DFT results

Within HSE, W7Ir (No. 12) is found to have a formation energy per atom of 0.1 eV atom⁻¹.
Within SevenNet-0 (machine-learned potential), Mg5S4Te (No. 119) is found to have an elastic tensor component C44 of 19.57 GPa, a ν (Hill average) of 0.339, a polycrystalline P-wave velocity of 5.184 km s⁻¹, a polycrystalline transverse sound velocity of 2.558 km s⁻¹ and a θD from the mean sound velocity of 292.2 K.